Computed values

Compound; Symmetry; Case; Functional; Remark; Result
MgHg2; Pnma; -; r2SCAN; -; magnetic moment 0.00 μB/atom
cubic Li2O; Fm-3m, cubic; -; a learned potential, on slabs that it relaxed and DFT didn't; -; "mean surface energy of the equilibrium shape, from slabs that a learned potential relaxed and DFT didn't 0.68 J/m²; share of the equilibrium shape on its main form of face, from slabs that a learned potential relaxed and DFT didn't 100 %; flatness of the equilibrium shape, from slabs that a learned potential relaxed and DFT didn't 1; elongation of the equilibrium shape, from slabs that a learned potential relaxed and DFT didn't 1; sphericity of the equilibrium shape, from slabs that a learned potential relaxed and DFT didn't 0.85"
diamond-cubic carbon layer with a thickness of 6 µm and a doping concentration of 5×10¹⁶ cm⁻³; -; -; VASP (PBE); -; "breakdown voltage 425 V; electrons' drift velocity at breakdown 1.60 10⁷ cm/s; holes' ionisation threshold 6.28 eV"
tetragonal La2ON; I4_1/amd, tetragonal; (100) slab; r2SCAN; -; surface energy 0.80 J/m2
Al3InP4 (thickness 0.7 µm, doping 3e16 cm⁻³); -; -; VASP (mBJ); -; "breakdown voltage 51.2 V; electrons' ionisation threshold 3.56 eV; electrons' drift velocity at breakdown 0.626 10⁷ cm/s"
orthorhombic CuAlSiSe4; P222, orthorhombic; -; HSE06+D3; -; magnetic moment 0.00 μB/atom
hexagonal ScAl3C3; P6_3/mmc, hexagonal; -; r2SCAN; -; "density 3.32 g/cm³; energy above competing phases -83 meV/atom; cohesive energy 5.87 eV/atom"
SnS doped to 10^19.7 cm⁻³ with sodium, grown at 500 °C in 10^−4 bar of hydrogen with the anion chemical potential a fraction 1 of the way from the anion-poor to the anion-rich limit, and subsequently annealed at 350 °C; -; -; our DFT code (r2SCAN); "hydrogen from H2 or its compound with the anion, whichever gives it the lower chemical potential; in holes, at the solubility limit"; log10 of the doping limit per cm³ 20.48